Formula & Space group & System & Method & Remark & Result \\
\hline
Ir$_2$Ca$_3$B & C2/c & - & HSE06 hybrid DFT & - & density of states within about 0.4 eV of the Fermi level 0.371 states/eV per atom \\
Zn$_2$MgP$_2$ & P-3m1 & (11-20) surface, 7.8 Å slab & HSE06 hybrid DFT & - & calculated smallest direct gap 1.625 eV \\
InCu$_5$ & P-62m & Sn$_{In}$, 1 in every 6 substituted & SOGGA11 & doubtful: it includes the strain energy of another functional's geometry & substitution energy -0.20 eV \\
YSc2Rh3 & P4/mmm & neutral Rh vacancy (13-fold site), 24-atom cell & vdW-DF-cx & - & density of states within about 0.4 eV of the Fermi level 0.536 states/eV per atom \\
ScYTe$_4$ & C2/c & - & r2SCAN meta-GGA & - & formation energy -1.25 eV per atom \\
AgPdSrBa & F-43m & V$_{Sr}^{×}$, supercell size: 32 atoms, reference: pure elements & r2SCAN+SOC & - & formation energy 1.43 eV \\
Ga$_2$In$_2$Se$_3$Te & P1 & Ge$_{Ga}$ (next to 1 Ga and 3 Se), 1 in every 8 substituted & HSE06+D3(BJ) & - & calculated widest gap near the Fermi level 0.614 eV; calculated gap between filled and empty levels 0.000 eV \\
akimotoite (MgSiO3) & R-3 & Ca substituting for Mg, 1 in 8 & rev-vdW-DF2 & doubtful: it includes the strain energy of another functional's geometry & substitution energy 0.31 eV \\
InMgCa & P31m & V$_{In}^{×}$ (next to 3 Ca and 6 Mg), supercell size: 27 atoms, reference: pure elements & HSE06 hybrid DFT & doubtful: it includes the strain energy of another functional's geometry & formation energy 1.30 eV \\
Cu$_2$Sr$_5$O$_8$ & I4/mmm & Ba$_{Sr}$ (site 2 of 2), 1 in every 15 substituted & OFR2 & doubtful: it includes the strain energy of another functional's geometry & substitution energy 0.51 eV \\
barium hafnium sulfide & R-3c & V$_{S}^{×}$, 30-atom supercell & r2SCAN meta-GGA & - & largest shift of a host atom 0.401 Å \\
potassium cyanide & Cc & (010) surface, 4.4 Å slab & PET-OMAD-S (machine-learned potential) & - & surface energy 0.15 J/m² \\
BeGePAs & I2$_1$2$_1$2$_1$ & - & r2SCAN meta-GGA & - & lattice constant a 5.282 Å; lattice constant b 5.298 Å; lattice constant c 10.63 Å \\
PdLaMg$_2$ & Cmcm & - & r2SCAN meta-GGA & - & formation energy -0.54 eV per atom \\
ZnLaAsN & P6$_3$mc & (11-20) surface, 10.0 Å slab & HSE06 hybrid DFT & doubtful: it includes the strain energy of another functional's geometry & surface energy 0.72 J/m² \\
PtCoY$_2$C & P4/mmm & Cu$_{Co}$, 1 in every 6 substituted & HSE06 hybrid DFT & - & density of states within about 0.4 eV of the Fermi level 0.369 states/eV per atom \\